{"compound": "alpha-quartz germanium dioxide", "system": "point defect B_Ge, most stable configuration of each charge state", "method": "HSE", "remark": "not checked against measurements", "change in formation energy at a hydrostatic volume change of -1.5% (charge -1, Fermi level at the valence band top) [meV]": -70, "change in formation energy at a hydrostatic volume change of +1.5% (charge -1, Fermi level at the valence band top) [meV]": 69, "change in formation energy at -2% biaxial strain in the (001) plane (charge -1, Fermi level at the valence band top) [meV]": -121, "change in formation energy at +2% biaxial strain in the (001) plane (charge -1, Fermi level at the valence band top) [meV]": 96, "change in formation energy at -1% strain under uniaxial stress along [100] in the most favourable orientation (charge -1, Fermi level at the valence band top) [meV]": -28, "change in formation energy at +1% strain under uniaxial stress along [100] in the most favourable orientation (charge -1, Fermi level at the valence band top) [meV]": -2}
{"compound": "fluorinated silicate glass (SiOF) containing 7 at.% F (Si₃₆F₈O₆₈ cell)", "system": "reaction Si-F + HF → Si-F + HF of one molecule with one Si-F bond, cleavage of one typical 1.59 Å bond between the attacked Si (bonded to 1 F, 3 O) and F (bonded to 1 Si)", "method": "r²SCAN+rVV10", "remark": "this method missed its lab check on reaction energies; the glass is a bond-switching model; an exchange, so it measures only a rearrangement of the glass", "reaction energy (from the free gas and the empty glass, with the by-product removed to the gas, negative if favourable) [eV]": 0.00}
{"compound": "two-atom system of uncharged Rh and Hf in free space", "system": "pair energy minus the sum of the isolated-atom energies, lowest state found", "method": "scalar-relativistic MP2", "remark": "not checked against measurements; less sure, as one determinant describes the pair poorly", "interaction energy (0.6 Å apart) [eV]": 1888.2}
{"compound": "a free-standing (210) film of 9 cation layers cut from rock salt (Fm-3m) MgO", "system": "bare", "method": "r²SCAN+rVV10", "remark": "not checked against measurements", "surface energy (mean of both faces) [J/m2]": 2.1, "energy relative to the bulk rock salt (Fm-3m) phase [meV per cation]": 558.2, "magnitude of the difference between its faces' vacuum levels [eV]": 0.00}
{"compound": "amorphous Al2O3 with 7.2 OH per nm²", "system": "surface O atom (bonded to 3 Al, and to Ti of the adsorbate; 1.8 Å below the adsorbate-free surface's top heavy atom) beside intact adsorbed TiF4, coverage 0.90 per nm²", "method": "HSE06 ΔSCF on r²SCAN+rVV10 geometries", "remark": "its lab check passed, but had no case like this; one small patch, and a learned potential made the glass; the surface is metastable, as it has a lower form; partly dissociated, with a bond stretched by over 18%; a bond of the surface opens", "core-level O 1s binding energy (from the vacuum level of the adsorbate-free surface, calibrated to one measured line) [eV]": 535.96, "core-level O 1s binding-energy shift (relative to the substrate's own line) [eV]": -0.03}
{"compound": "Si₀.₅Ge₀.₅(100)-(2×1) slab with one Cl adsorbed on each atom of the surface dimers", "system": "reaction Ge2H6 → GeH2(GeH3)* + H*, 1.22 nm² surface unit cell", "method": "optB88-vdW//r²SCAN+rVV10", "remark": "r2SCAN+rVV10 missed its lab check on barriers; one random arrangement of the alloy", "transition-state energy (relative to the separated reactants) [eV]": 1.18}
{"compound": "the gas-phase dissociative ionization e⁻ + ZrCl2(NEtMe) → ZrCl2 + NEtMe⁺ (rearranged) + 2 e⁻", "method": "ωB97M-V//ωB97X-D3(BJ)", "remark": "not checked against measurements", "thermochemical threshold energy at 0 K [eV]": 9.27}
{"compound": "bare TiSi₂(001) in the C54 phase", "system": "reaction AcOH → OAc* + H* (by O-H scission, with further changes of bonds; AcOH = acetic acid), 1.57 nm² surface unit cell, gas-phase pressure of 10 Pa", "method": "transition-state theory on r²SCAN+rVV10", "remark": "this method missed its lab check on sticking probabilities; other bonds change too; the slab has a lower form", "log10 of the reverse rate constant in s⁻¹ (250 °C)": 0.5, "log10 of the reaction probability per collision (250 °C)": 0.0}